Calculations on a neutral native Ga interstitial (Ga_i) in Ga3PtZr4 (Pmm2, #25) (simulation box of 32 atoms) with PBEsol yield a maximum displacement of a host atom from its unrelaxed position of 0.470 Å.
Calculations on the (001) surface of ScNbGe (P4/nmm) (22.1 Å film) with SCAN+rVV10 (remark: doubtful: it includes the strain energy of another functional's geometry) yield a surface formation energy of 1.3 J m-2.
With rSCAN, we obtain for a CsC8(10-10) slab (P6/mmm, #191) (film 17.2 angstroms in thickness) a N(E) within ~0.2 eV of EF of 0.366 states/eV per atom.
Calculations on W2TaB4 (Immm, #71) with rev-vdW-DF2 yield a N(E) within ~0.4 eV of EF of 0.323 states/eV per atom.